According to PBE0-D3(BJ), the gas-phase reaction SEt2 → SHEt + C2H4 has a transition-state imaginary wavenumber (magnitude) of 1025 cm⁻¹, a C-H distance of the breaking bond at the TS of 1.324 angstrom, a S-C distance of the breaking bond at the TS of 2.525 angstrom and a forming S-H bond length in the transition state of 1.677 angstrom.
At the r²SCAN+rVV10 level, the reaction MoCl5 → MoCl4* + Cl* at a full inhibitor layer of thiophene (bound by thiophene → C4H3S* + ½ H2; 3.9 per nm²), less one molecule per cell, on clean TiN(100) (simulation cell cross-section 1.78 nm²) (remark: not checked against measurements; its electronic state is in doubt) shows an apparent activation energy relative to the separated reactants of -3.72 eV, an ETS(inhibited) − ETS(uninhibited), each at its best site of 1.91 eV and a ΔEr for forming the adsorbed products from the non-interacting reactants of -4.42 eV.
According to rev-vdW-DF2, CH3C(CH)OH adsorbed on Si-terminated MnP-type RhSi(011) (axes b < a < c) (remark: this method missed its lab check) has a formation energy referenced to gas-phase CH4, H2O and H2 of 2.56 eV.
According to r²SCAN+rVV10, the reaction O-H* + butanal → O-(butanal·H)* on amorphous SiO2 surface with an OH density of 4.1 nm⁻² (simulation cell cross-section 1.45 nm²) (remark: not checked against measurements; one patch of a glass that a learned potential made; the slab has a lower form) has a ΔEr for forming the adsorbed products from the non-interacting reactants of -0.78 eV.
At the optB88-vdW//rev-vdW-DF2 level, C atom adsorbed on the Rh(111) surface (remark: the same calculation in rev-vdW-DF2 missed its lab check) shows a formation energy (reference species: CH4(g), H2(g)) of 1.47 eV.
According to transition-state theory on r²SCAN-D4//PBE0-D3(BJ), the gas-phase reaction Sn(NHMe)4 → SnH(NHMe)3 + HN=CH2 (remark: not checked against measurements) has a log10 k∞ (s⁻¹) at 200 °C of -10.2, a log10 k∞ (s⁻¹) at 300 °C of -6.1 and a log10 k∞ (s⁻¹) at 400 °C of -3.2.
According to r2SCAN, the Σ7 (111) twist grain boundary in fluorite CoSi2 has a shortest Co–Co interatomic distance of 2.76 angstrom, a shortest cobalt-silicon distance of 2.19 angstrom and a shortest Si–Si interatomic distance of 2.25 angstrom.
According to HSE06 (partly with r²SCAN force constants) + T-matrix and Boltzmann transport, interstitial F in BN (F-43m) (charge -1, no free-carrier scattering, 1e20 defects/cm³) (remark: the same calculation in r2SCAN missed its lab check on dopants that give free carriers; the defect's scattering is probably a little low) has a LTC at 300 K with a 20 nm boundary MFP of 52.2 W m⁻¹ K⁻¹, a LTC at 300 K with a 100 nm boundary MFP of 117 W m⁻¹ K⁻¹ and a LTC at 300 K with a 1000 nm boundary MFP of 214 W m⁻¹ K⁻¹.
At the ωB97M-V/C-PCM//B3LYP-D4 level, the aqueous cleavage of the Si-Cl bond of Si(SiH3)3-Cl (a cluster model of silicon after a halogen's etch) by HF2⁻ (3 further explicit waters, etchant at 1 mol/L, an alternative to the lowest path found, associative path) (remark: this method missed its lab check; rough, as a constrained structure stands in for a saddle) shows an overall free-energy barrier ΔG‡ (25 °C, largest climb from the reactants or any earlier minimum) of 56.7 kJ/mol.
According to RPBE-D3//r²SCAN+rVV10, HfCp(NMe2)3 adsorbed on hydroxylated wurtzite ZnO(10-10), with 3.0 terminal OH, 3.0 bridging OH and 3.0 H2O per nm² (coverage 0.75 per nm², reacted: HfC11H24N3 (with H from the surface, on O)) (remark: not checked against measurements; other products may be lower) has a reactive adsorption energy relative to the gas-phase molecule (negative = exothermic) of -1.31 eV.
At the HSE06 level, a Sb dopant on a N site in beta-silicon nitride (#176) (charge -1, spin 1/2, on the N site with 3 Si at a mean 1.74 Å, about Cs symmetry, nucleus: N with 3 Si at 1.73 to 1.77 Å, 3.09 Å from the atom with the most spin) (remark: this charge is never the stable one) shows a nitrogen-14 hyperfine interaction tensor eigenvalue closest to zero of 24.0 MHz, a ¹⁴N A-tensor eigenvalue of intermediate magnitude of 24.1 MHz, a principal ¹⁴N hyperfine coupling constant of largest magnitude of 29.4 MHz and a part of the ¹⁴N hyperfine constant a_iso due to core-electron spin polarization of -1.05 MHz.
According to rev-vdW-DF2, an ordered monolayer of the alcohol C18H38O (R-OH → RO* + H*, R = octadecyl, H* on a surface anion) on clean Cu2O(111) surface (remark: not checked against measurements; a non-stoichiometric surface may be more stable; a small difference, which magnifies errors; at one density or more, not every molecule is bonded to the surface; at one density or more, protons moved, so the layer isn't quite the equation's product; at one density or more, includes a rearrangement of the surface) has an energy change per molecule added on taking the packing density from 3.23 to 4.84 per nm² (negative if energy is released) of -2.4 eV.
At the PBEsol level, a single Mo adatom at a type-A step edge (square microfacet) of Ru(0001) (remark: the same calculation in r2SCAN+rVV10 missed its lab check on barriers) shows a terrace hopping barrier, upper terrace of 0.587 eV, a barrier for adatom descent by rolling over the step edge, from the upper-edge site of 1.107 eV, a saddle-point energy for hopping down the step relative to the terrace-diffusion saddle point of 0.801 eV, an interlayer diffusion barrier by the exchange (push-out) mechanism, from the upper step edge of 0.405 eV and a ΔEES for the exchange mechanism, ETS(descent) − ETS(terrace) of 0.099 eV.
At the r²SCAN + dilute-defect thermodynamics level, interstitial Au in AuAl2 (Fm-3m) (in an open site, not as a dumbbell, lowest such form found) (remark: not checked against measurements) shows an effective formation energy at 300 °C in the stoichiometric crystal of 1.48 eV, an Arrhenius formation energy at 300 °C in Al-rich material (0.2 at.% excess Al) of 2.42 eV and an Arrhenius formation energy at 300 °C in Au-rich material (0.2 at.% excess Au) of 0.54 eV.
According to PBE0-D3(BJ)//ωB97X-D3(BJ), the gas-phase oxidative addition Pt(CH3)2(CO) + NH3 → PtH(CH3)2(NH2)(CO) (remark: the same calculation in ωB97M-V missed its lab check on activation energies) has an activation enthalpy at 298 K relative to the separated reactants on the singlet surface of 92.9 kJ/mol.
At the ωB97X-D3(BJ) level, the gas-phase ligand exchange MoOF4 + AlI3 → MoOF3I + AlFI2 shows a length of the newly formed Mo–I bond in the first product of 2.60 angstrom, a MBO of the newly formed Mo–I bond in product 1 of 1.21, a q_Hirshfeld(Mo) in product 1 of 0.98 e, a length of the new aluminum–fluorine bond in the second reaction product of 1.64 angstrom, a MBO of the newly formed Al–F bond in product 2 of 1.14 and a net charge on Al in the second product from Hirshfeld population analysis of 0.50 e.
At the a mean-field microkinetic model on RPBE//rev-vdW-DF2 (worse than guessing on published processes) level, Ir-on-Ir(211) thermal ALD with a CpIr(ethylene)2 half-cycle followed by the CH3OH half-cycle (doses: 10 Pa for 2 s then 100 Pa for 10 s, with 5 s purges) (remark: this model missed its lab check; every site acts as a step edge in the model; the precursor already loosens a ligand as it lands; the model has no sink for the precursor's carbon, so any that stays limits growth; no growth of Ir, with solid C favoured; that may be false, as this functional puts deposition too far uphill) shows a net Ir loading per cycle at T = 400 °C of 0.00 atoms/nm².
According to transition-state theory on r²SCAN+rVV10, RuO4 adsorbed on bare Cu(111) slab (simulation cell cross-section 0.88 nm²) has an Ea(molecular desorption, 250 °C) in the Arrhenius rate law of 3.55 eV, a log10 of the attempt frequency for molecular desorption in s⁻¹ at 250 °C of 16.9, a base-10 logarithm of the rate constant for desorption of the intact molecule in s⁻¹ at 150 °C of -25.5, a base-10 logarithm of the rate constant for desorption of the intact molecule in s⁻¹ at 250 °C of -17.4, a base-10 logarithm of the rate constant for desorption of the intact molecule in s⁻¹ at 350 °C of -11.9 and a base-10 logarithm of the rate constant for desorption of the intact molecule in s⁻¹ at 450 °C of -8.0.
At the LC-ωPBE-D3(BJ)/SMD//B3LYP-D4 with no outer waters and a literature proton hydration energy level, the aqueous deprotonation reaction [Ru(NO3)(H2O)5]⁺ → [Ru(NO3)(OH)(H2O)4] + H⁺ (ligand, in any protonation state: nitrate) (remark: the same calculation in ωB97M-V/SMD missed its lab check; the method's mean absolute error on like measurements is 4.1 log units) shows an acid ionization constant (pK_a) at 25 °C of 14.1.
At the RPBE//PBE0-D3(BJ) level, the gas-phase reaction ZrCp2Cl2 → ZrCpCl2 + Cp (remark: not checked against measurements) shows a ΔH_rxn at 298 K of 282.0 kJ/mol.
According to r²SCAN ΔSCF on HSE06 geometries, a Si atom (bonded to 4 O at 1.60 to 1.63 Å; 6.0 Å into the amorphous SiO2 from the interface at the N face (000-1) of Al0.25Ga0.75N) in a stack of SiO2 on the polar faces of Al0.25Ga0.75N (remark: atoms' shifts narrowly missed their lab check; one small model of the interface; the frozen core made Si's shifts 12% too large in test molecules) has a core-level shift (CLS) of Si 2p from its mean binding energy at interior sites of the amorphous SiO2 of -0.04 eV.
According to PBEsol ΔSCF on HSE06 geometries, a Si atom (bonded to 4 O at 1.58 to 1.66 Å; 4.4 Å from the defect's centre; 2.4 Å into the amorphous SiO2 from the interface at the N face (000-1) of GaN) at interstitial H (charge -1; 4.0 Å into the amorphous SiO2 from the interface at the N face (000-1) of GaN) in a stack of SiO2 on the polar faces of GaN (remark: atoms' shifts narrowly missed their lab check; one small model of the interface; atoms move off their sites; the frozen core made Si's shifts 12% too large in test molecules) has a final-state (screening) contribution to the Si 2p binding energy shift relative to the same atom in the defect-free structure of 0.02 eV.
According to DD-RSH-CAM, a Cr dopant on a Sr site in cubic perovskite strontium titanate (remark: a further charge may be stable; this method missed its lab check) has a highest stable charge q of 3 e and a lowest charge state that is stable of 0.00 e.
At the harmonic transition-state theory on rev-vdW-DF2 level, the reaction Al(CH3CH(CH2)CH3)I2* → AlI2* + CH3CH(CH2)CH3* on Al/Sc-terminated Al3Sc(111) (remark: this method missed its lab check on barriers) shows a log10(kf/s⁻¹) at 200 °C of 0.1, a log10(kf/s⁻¹) at 300 °C of 2.2, a log10(kf/s⁻¹) at 400 °C of 3.8, a lg(k_rev/s⁻¹) at 300 °C, site-normalised, unit coverages of 6.7 and a base-10 logarithm of the reactive sticking coefficient at 300 °C of 0.0.
At the transition-state theory on rev-vdW-DF2//r²SCAN+rVV10 level, the reaction [C6H6N]* + Hf(NMe2)4 → NMe2* + [C6H6N]Hf(NMe2)3 (Hf(NMe2)4 = tetrakis(dimethylamido)hafnium) at a full inhibitor layer of aniline (bound by aniline → C6H6N* + ½ H2; 4.3 per nm²) on bare NiAl(110) (0.92 nm² cell, gas at 10 Pa) (remark: not checked against measurements; an inhibitor lifts off the surface, over an unknown barrier; from a constrained structure, not a true saddle; its electronic state is in doubt; with estimated vibrations) shows a log10 of the forward rate constant from the adsorbed state (s⁻¹) at 250 °C of -36.4.
At the optB88-vdW//rev-vdW-DF2 level, deposition of solid Mo from gaseous MoF6 and CH3CH2OH by MoF6 + 3 CH3CH2OH → Mo + 3 CH3CHO + 6 HF, with all other species gaseous (remark: this method missed its lab check, putting depositions too far uphill) shows a reaction energy (electronic) of 4.40 eV, a reaction free energy at 200 °C with each gas at 1 bar of 0.46 eV, a reaction free energy at 300 °C with each gas at 1 bar of -0.26 eV and a reaction free energy at 400 °C with each gas at 1 bar of -1.00 eV.
At the rev-vdW-DF2 level, the reaction Co(Cp)* → Co(cyclo[CCHCHCHCH])* + H* on Co(0001) (remark: this method missed its lab check) shows an Ea from the adsorbed reactant of 1.07 eV.
At the HSE06 on r²SCAN geometries level, a Ga atom (neighbours O at 1.90, 1.94, 1.99 and 2.03 Å; nearest metal In at 3.03 Å; 1.85 Å from the defect) with the most spin in its sphere at an O vacancy (charge +1; the missing O was bonded to 2 Ga; nearest metals Ga at 1.9 Å, Ga at 2.4 Å, Zn at 2.7 Å, Ga at 2.9 Å and Zn at 3.0 Å) in non-crystalline In–Ga–Zn oxide with [In]:[Ga]:[Zn] = 1:4:1 (remark: a learned potential made the glass; this form is never the stable one in HSE06) shows a s-channel spin population in the atom's projector augmented-wave sphere of 0.128 electrons, an α minus β p-electron population in the atom's PAW sphere of 0.094 electrons and a local d spin magnetization in the PAW sphere of 0.008 electrons.
According to r2SCAN, H at an interstitial site in amorphous In-Zn oxide (In:Zn = 2:1 at. ratio) (charge -1, hydroxyl O bonded to Zn at 2.09 Å and In at 2.33 and 2.35 Å, next O at 1.99 Å from H) (remark: a learned potential made the glass; this method's wavenumbers just missed their lab check) has a harmonic O-H stretching frequency of 3405 cm⁻¹, an oxygen–hydrogen bond length of 0.982 angstrom and a QB(H) of 0.58 e.
According to RPBE + defect scattering theory, the N interstitial in hafnium disilicide (HfSi2) (#63) (remark: not checked against measurements) has a direction-averaged residual resistivity per atomic percent in the dilute limit of 39.7 μΩ cm per at.%.
At the PBE0-D3(BJ) level, the gas-phase reaction Al(CH3)2I → Al(CH3)2 + I (remark: not checked against measurements) shows a ΔH_rxn at 298 K of 354.8 kJ/mol and an entropy change of the reaction at 298 K and 1 bar of 124 J/(mol K).
At the HISS level, N_O+F near the a-SiO2/a-InGaZnO4 interface (model 2) (3.5 Å into the a-InGaZnO4 from interface 1) (remark: one site in one model; the glass itself may hold the carrier; includes a wider rearrangement of the stack; an unsure charge correction; the same calculation in HSE06 missed its lab check) shows a thermodynamic charge-state transition energy (+3/+1) measured from the valence band top of amorphous InGaZnO4 of 2.57 eV and a thermodynamic charge-state transition energy (+3/-2) measured from the valence band top of amorphous InGaZnO4 of 2.69 eV.